Calculated properties

ωB97M-V/C-PCM//B3LYP-D4 run on the aqueous cleavage of the Si-H bond of Si(OSiH3)3-H (a cluster model of silicon's native oxide) by water (helped by HF), 3 further explicit waters, etchant at 1 mol/L, associative path (remark: this method missed its lab check) finished: Gibbs energy barrier at 25 °C (largest rise from the reactants or any minimum reached first) = 129.9 kJ/mol, log10 of the Eyring rate per bond in s⁻¹ (25 °C, 1 mol/L of etchant) = -10.0
HSE06 hybrid DFT run on near-interfacial V_O defect with one S atom added, a-HfO2 on a-InGaZn4O7, depth in a-InGaZn4O7 = 0.6 Å, relative to interface 1 (remark: one site in one model; shallow levels aren't counted; includes a wider rearrangement of the stack) finished: stable charge with the Fermi level at the VBM of amorphous InGaZn4O7 = 4 e, stable charge with the Fermi level at the CBM of amorphous InGaZn4O7 = 0.00 e
ωB97M-V/SMD//B3LYP-D4 with 12 explicit outer waters plus a DLPNO-CCSD(T) correction found without them run on ionization equilibrium [VO(C6H5O2)(OH)(H2O)2]⁺ ⇌ H⁺ + [VO(C6H5O2)(OH)2] + H2O in aqueous media, ligand, in any protonation state: catecholate (remark: the same calculation in ωB97M-V/SMD missed its lab check; the method's mean absolute error on like measurements is 1.9 log units) finished: pKa at 25 °C = 5.3
r2SCAN meta-GGA run on amorphous mixed oxide of indium, gallium and zinc in the atomic proportions 1:4:1, O atom (neighbours Ga at 1.86 Å (which has 3 O), Ga at 1.87 Å (4 O), In at 2.33 Å (5 O), In at 2.47 Å (6 O); 2.11 Å from the defect) at an O vacancy holding one H (charge +1; as H on metal; the missing O was bonded to 1 In and 2 Ga; nearest metals Ga at 1.7 Å, Ga at 1.9 Å, In at 2.2 Å, Ga at 3.4 Å and In at 3.4 Å) (remark: not checked against measurements; a learned potential made the glass; without the cell's charged background, about 0.2 eV higher per unit of positive charge; with the core hole its sign may differ) finished: initial-state O 1s binding-energy shift (relative to its element's mean in the defect-free film) = 0.83 eV, initial-state O 1s binding-energy shift (relative to the same atom without the defect) = 0.80 eV